Computed values

FeInHf2O6 (space group P2_1/c) was studied in r2SCAN+U, where its E_f equals -2.89 eV per atom.

Within r2SCAN, Mn4Ni7Zn (space group P4/mmm) is found to have an E_f of -0.23 eV per atom.

Within r2SCAN+U+rVV10, CoWO4(CO2) (space group Pc) is found to have an E_f of -1.74 eV per atom.

AgTiNbO5 (space group P2_1/c) was studied in r2SCAN, where its E_f equals -2.54 eV per atom.

Nb4P3N (space group C2/m) was studied in r2SCAN+rVV10, where its E_f equals -1.09 eV per atom.

GaRuO4 (space group P2_1/c) was studied in r2SCAN+rVV10, where its E_f equals -1.52 eV per atom.

Li6TiSi (space group Pmn2_1) was studied in r2SCAN, where its E_f equals -0.17 eV per atom.

Within r2SCAN, LaMn3AlN4 (space group P2/m) is found to have an E_f of -0.99 eV per atom.

SmCr2Si2 (space group P4/mmm) was studied in r2SCAN, where its E_f equals -0.52 eV per atom.

ZnNiZrO5 (space group Cc) was studied in r2SCAN+U, where its E_f equals -2.03 eV per atom.

WTc3O12 (space group Im-3m) was studied in r2SCAN, where its E_f equals -1.65 eV per atom.

Within r2SCAN, Sr2Zn2TiN4 (space group P2_1) is found to have an E_f of -0.92 eV per atom.

Co5Ni4C (space group Immm) was studied in r2SCAN, where its E_f equals 0.13 eV per atom.

Within r2SCAN, ZnHfN (space group Pmm2) is found to have an E_f of -1.21 eV per atom.

Within r2SCAN, LuScFe8B2 (space group P6/mmm) is found to have an E_f of -0.17 eV per atom.

MnFeO2(OH) (space group Cmc2_1) was studied in r2SCAN+U+rVV10, where its E_f equals -1.61 eV per atom.

CdPo (space group Pnnm) was studied in r2SCAN, where its E_f equals -0.34 eV per atom.

MgGeBi2 (space group R3m) was studied in r2SCAN+rVV10, where its E_f equals -0.01 eV per atom.

NiAuO2(NO3) (space group Pbca) was studied in r2SCAN+rVV10, where its E_f equals -0.50 eV per atom.

AgBi3 (space group P3m1) was studied in r2SCAN+rVV10, where its E_f equals 0.02 eV per atom.

Within r2SCAN+U, NaTlRhMo2O3(PO4)3 (space group P1) is found to have an E_f of -2.07 eV per atom.

Within r2SCAN+rVV10, GeTeSe (space group P2_1/c) is found to have an E_f of -0.17 eV per atom.

Within r2SCAN, SrAuP (space group P6_3/mmc) is found to have an E_f of -1.05 eV per atom.

InGe3N5 (space group Cc) was studied in r2SCAN, where its E_f equals 0.04 eV per atom.

ordered Ba0.5Ca0.5AuAs (space group Pnnm) was studied in r2SCAN, where its E_f equals -1.00 eV per atom.

Within PBEsol, V3Mn2Fe (space group P-3m1) is found to have an E_f of -0.24 eV per atom.

Cs3AgO (space group P6_3/mmc) was studied in r2SCAN, where its E_f equals -0.68 eV per atom.

Within r2SCAN, ZrMnFe (space group P-4m2) is found to have an E_f of -0.15 eV per atom.

Within r2SCAN, BaMnZn2GeAs (space group Cmcm) is found to have an E_f of -0.56 eV per atom.

Ta3N (space group P6_322) was studied in r2SCAN, where its E_f equals -0.73 eV per atom.

Within r2SCAN, CaGa5Si3 (space group P2_1/m) is found to have an E_f of -0.15 eV per atom.

TiP (space group P6_3/mmc) was studied in r2SCAN+rVV10, where its E_f equals -1.28 eV per atom. In experiments on TiP (hexagonal, P63/mmc), the formation enthalpy is -283 kJ/mol, or -1.47 eV/atom (298 K).